DFT results

Within r2SCAN, Al3ZnTi2 (Cmmm) is found to have a calculated band-gap energy of 0.0 eV. Within r2SCAN, the point defect V_Si[0] in MoZr2Si2 (P4/mbm) (30 atoms/cell) is found to have a mean outward displacement of first-shell atoms from the defect site of -0.024 angstrom and a largest host-atom relaxation distance of 0.081 angstrom. Within r2SCAN, Pd2NiTe2 (Ibam) is found to have a volume per atom of 19 Å³/atom. The (001) surface of Ti3V2N4 (C2/m) (12.4 Å film) was studied in HSE12s, where its calculated band-gap energy equals 0.0 eV. Within r2SCAN+D3(BJ)-ATM, the point defect Cu_Au in ZnAg7Au3 (P3) (1 out of 9) (remark: doubtful) is found to have an electronic density of states near the Fermi level (within about 0.4 eV) of 0.242 states/eV per atom. Ir4Sb4Se3S (R3) was studied in vdW-DF-cx (remark: doubtful: it includes the strain energy of another functional's geometry), where its formation energy per atom equals -0.5 eV per atom. Within HSE06, a (001)-oriented surface of Ir6MnTi5 (P2/m) (13.2-Å-thick slab) (remark: not the ground state) is found to have a net spin moment of 0.3 μB per atom. Within MS1, a (110)-oriented surface of MgSrBaAs2 (Cmc2_1) (13.1-Å-thick slab) is found to have an E_vac − E_CBM of 1.6 eV. The point defect V_Sc[0] in GaPdSc (P-6m2) (36-atom supercell, referenced to the pure elements) was studied in HSE06 (remark: doubtful: it includes the strain energy of another functional's geometry), where its formation energy E_f equals 3.4 eV. Within PBEsol, ZnGeWO6 (P-31c) is found to have an incompressibility of 217 GPa. CrMg3N4 (Pmn2_1) was studied in PBEsol, where its incompressibility equals 130 GPa. Within r2SCAN, a (001)-oriented slab of CdCa2O3 (t_film ≈ 10 Å, surface ∥ parent {110}_cubic, outermost Ca → Mg) is found to have an ionization potential (IP) of 4.7 eV. Within LDA, the point defect Ta_W (10-fold site) in Al4W (Cm) (1 out of 6) is found to have an electronic density of states near the Fermi level (within about 0.4 eV) of 0.327 states/eV per atom. Ag3ScCa2 (P4/mmm) was studied in HSE06, where its electronic density of states near the Fermi level (within about 0.4 eV) equals 0.603 states/eV per atom. A (100)-oriented surface of Hg2CdSTe2 (Imm2) (6.7-Å-thick slab) was studied in r2SCAN, where its E_vac − E_CBM equals 4.4 eV. A (110)-oriented surface of ZrHfCSi (P4/mmm) (12.5-Å-thick slab) was studied in HSE06 (remark: doubtful), where its E_vac − E_F equals 4.7 eV. Within r2SCAN, BiMgSr2P (Cmc2_1) is found to have an incompressibility of 39 GPa. Within LDA, CuFe2Hf2 (C2/c) (remark: doubtful: it includes the strain energy of another functional's geometry) is found to have a formation energy per atom of -0.2 eV per atom. Within HSE06, a (001)-oriented surface of AlMo5Nb6 (Immm) (20.3-Å-thick slab) is found to have a calculated band-gap energy of 0.0 eV. Within PBEsol, the point defect Ga_B in AuNi3YB (P-31m) (1 out of 6) is found to have an electronic density of states near the Fermi level (within about 0.4 eV) of 0.476 states/eV per atom. The point defect V_Rh[0] in Rh4ZrHfMg2 (P4/mmm) (32 atoms/cell) was studied in PBEsol, where its electronic density of states near the Fermi level (within about 0.4 eV) equals 0.408 states/eV per atom. A neutral Zr interstitial in Sc3ZrSb2 (P-4m2) (24-atom cell) was studied in r2SCAN (remark: doubtful: a label or description may not fit the structure that was computed), where its electronic density of states near the Fermi level (within about 0.4 eV) equals 0.837 states/eV per atom. A (110)-oriented surface of AuMgCa2 (P4/mmm) (7.6-Å-thick slab) was studied in r2SCAN, where its average nearest-neighbor distance equals 3.109 angstrom, its film thickness (nucleus to nucleus) equals 5.139 angstrom and its closest atom–atom distance equals 2.956 angstrom. Within MACE-MPA-0 (machine-learned potential), the point defect Au_Pd[0] (next to 2 Au and 10 Pd) in AuPd8 (I4/mmm) (27-atom simulation cell, Au-rich chemical potentials) is found to have a formation energy E_f of -0.1 eV.